Calculated properties

Calculations on calcite LuBO3 with HSE06 yield a calculated minimum direct band gap of 7.35 eV and a calculated electronic band gap Eg with SOC included of 6.98 eV.

With r2SCAN, we obtain for half-Heusler SnNiTi a calculated minimum direct band gap of 1.36 eV.

Calculations on InSI (Pbca, orthorhombic) with HSE06 yield a calculated minimum direct band gap of 2.65 eV, a ρ of 3.85 g/cc and an energy above the convex hull of competing phases of -7 meV/atom. Experiment gives InSI (tetragonal) a density of 4.11 g/cm³ (experimental density, not X-ray).

Calculations on iseite (Mo3Mn2O8) with r2SCANh yield a calculated minimum direct band gap of 2.18 eV and a ρ of 5.91 g/cc. Experiment gives Mo3Mn2O8 (P63mc) a density of 5.75 g/cm³ (pycnometry).

Calculations on AlCa3Sb3 (Pnma, orthorhombic) with r2SCAN yield a calculated minimum direct band gap of 0.62 eV. When AlCa3Sb3 (Pnma) is measured, the band gap is 0.65 eV.

With HSE06, we obtain for NbNaO2 (P63/mmc, hexagonal) a calculated minimum direct band gap of 2.41 eV and a calculated electronic band gap Eg with SOC included of 2.29 eV.

Calculations on Mg3HgPo4 (P-43m) with HSE06 yield a calculated minimum direct band gap of 0.89 eV.

With HSE06, we obtain for Cd2Te3O8 (C2) a calculated minimum direct band gap of 4.58 eV.

With r2SCAN+U, we obtain for NiN2O6 (Pa-3, cubic) a calculated minimum direct band gap of 3.87 eV.

Calculations on Lu2SrH4O2 (I4/mmm, tetragonal) with HSE06 yield a calculated minimum direct band gap of 2.81 eV.

Calculations on MgMn(CO3)2 (R-3) with r2SCAN+U yield a calculated minimum direct band gap of 4.59 eV.

Calculations on TaHgO3 (P-4n2, tetragonal) with HSE06 yield a calculated minimum direct band gap of 4.49 eV.

Calculations on HfPtO4 (P2/c, monoclinic) with HSE06 yield a calculated minimum direct band gap of 2.97 eV.

With HSE06, we obtain for Pt3Lu4P4 (P-43m, cubic) a calculated minimum direct band gap of 0.61 eV.

Calculations on Zn2Mg2SrBaP4 (P21/m, monoclinic) with HSE06 yield a calculated minimum direct band gap of 1.49 eV.

Calculations on GaLiGe2Si5As2 (P31m, trigonal) with HSE06 yield a calculated minimum direct band gap of 1.52 eV.

Calculations on SnIn8Tl4Si2Te19 (C2, monoclinic) with HSE06 yield a calculated minimum direct band gap of 1.36 eV.

Calculations on ReZnO3 (R32, rhombohedral) with HSE06 yield a calculated minimum direct band gap of 2.75 eV.

With HSE06, we obtain for CaP4 (P21/c, monoclinic) a calculated minimum direct band gap of 1.71 eV.

With r2SCAN+U, we obtain for V2TiO7 (P21/c, monoclinic) a calculated minimum direct band gap of 2.63 eV.

Calculations on beta-ZnP2O6 with HSE06 yield a calculated minimum direct band gap of 6.89 eV, a ρ of 2.98 g/cc and an energy above the convex hull of competing phases of -32 meV/atom. When ZnP2O6 (amorphous) is measured, the density is 2.88 g/cm³ (melt-quenched glass).

With r2SCAN, we obtain for ZnLi2SeS (R3m, rhombohedral) a calculated minimum direct band gap of 2.63 eV.

With HSE06, we obtain for Be2Y2BaAs4 (R-3m, rhombohedral) a calculated minimum direct band gap of 1.10 eV.

Calculations on Ge2W2Mo3N4Te6S2 (P3) with HSE06 yield a calculated minimum direct band gap of 1.57 eV, a calculated electronic band gap Eg with SOC included of 1.38 eV, a ρ of 6.83 g/cc and an energy above the convex hull of competing phases of 15 meV/atom.